double perovskite Sr<sub>2</sub>NiMoO<sub>6</sub>(100) slab (I4/m)
functional: HSE06, as a correction to r²SCAN+U+rVV10
remark: about 0.7 eV less on a face of like energy
IP_HSE06: 6.92 eV
E<sub>vac</sub> − E<sub>CBM</sub> (HSE06, most stable face): 3.51 eV

Mg2ZnSeS2 (Cmc21), (110) surface
functional: HSE06, as a correction to r²SCAN+rVV10
IP_HSE06: 7.01 eV
electron affinity χ calculated with HSE06: 3.15 eV

Cd1 Ge1 Te4 Tl2(110) slab (I-42m)
functional: HSE06, as a correction to r²SCAN+rVV10
remark: about 1.2 eV more on a face of like energy
IP_HSE06: 3.98 eV
E<sub>vac</sub> − E<sub>CBM</sub> (HSE06, most stable face): 3.63 eV

Li3 Lu1 O3(10-10) slab (R-3)
functional: HSE06, as a correction to r²SCAN
remark: about 1.4 eV more on a face of like energy
IP_HSE06: 5.31 eV
electron affinity χ calculated with HSE06: -0.98 eV

Cd1 Cu2 Ge1 Se2 Te2(100) slab (C2)
functional: HSE06, as a correction to r²SCAN+rVV10
IP_HSE06: 5.03 eV
E<sub>vac</sub> − E<sub>CBM</sub> (HSE06, most stable face): 4.24 eV

DyH2I (R-3m), (0001) surface
functional: HSE06, as a correction to r²SCAN+rVV10
remark: 4f levels left out
IP_HSE06: 5.33 eV
E<sub>vac</sub> − E<sub>CBM</sub> (HSE06, most stable face): 3.07 eV

O5 Sr1 V2(021) slab (Pmmn)
functional: HSE06, as a correction to r²SCAN+rVV10
remark: about 1.3 eV less on a face of like energy
IP_HSE06: 6.58 eV
electron affinity χ calculated with HSE06: 3.36 eV

Be2TeSe (I-42d), (110) surface
functional: HSE06, as a correction to r²SCAN+rVV10
IP_HSE06: 5.98 eV
electron affinity χ calculated with HSE06: 3.04 eV

Nd1 Te4 Tl1(100) slab (P4/nbm)
functional: HSE06, as a correction to r²SCAN+rVV10
remark: 4f levels left out
IP_HSE06: 4.52 eV
electron affinity χ calculated with HSE06: 3.97 eV

ordered CdTe<sub>0.75</sub>S<sub>0.25</sub>(010) slab (Pmm2)
functional: HSE06, as a correction to r²SCAN+rVV10
IP_HSE06: 5.66 eV
E<sub>vac</sub> − E<sub>CBM</sub> (HSE06, most stable face): 4.23 eV

Hg3BeTe4 (I-42m), (001) surface, against: water
functional: HSE06, as a correction to r²SCAN+rVV10
remark: about 0.5 eV more on a face of like energy
IP_HSE06: 5.01 eV
electron affinity χ calculated with HSE06: 4.00 eV

B1 Be1 Li1 O3(100) slab (P-1)
functional: HSE06, as a correction to r²SCAN+rVV10
IP_HSE06: 8.04 eV
electron affinity χ calculated with HSE06: -0.18 eV

Cu3 S2 Ta1 Te2(110) slab (Cmm2)
functional: HSE06, as a correction to r²SCAN+rVV10
IP_HSE06: 4.72 eV
E<sub>vac</sub> − E<sub>CBM</sub> (HSE06, most stable face): 2.87 eV

SrCdGeS4 (Ama2), (110) surface
functional: HSE06, as a correction to r²SCAN+rVV10
IP_HSE06: 6.85 eV
E<sub>vac</sub> − E<sub>CBM</sub> (HSE06, most stable face): 3.50 eV

Li2Co3NbO8 (P63mc), (10-10) surface
functional: HSE06, as a correction to r²SCAN+rVV10
IP_HSE06: 6.46 eV
electron affinity χ calculated with HSE06: 3.00 eV

Nb2 O8 Zn1 Zr1(101) slab (P2)
functional: HSE06, as a correction to r²SCAN+rVV10
remark: a learned potential puts a cut that couldn't be used 0.21 J/m² lower
IP_HSE06: 8.49 eV
E<sub>vac</sub> − E<sub>CBM</sub> (HSE06, most stable face): 3.64 eV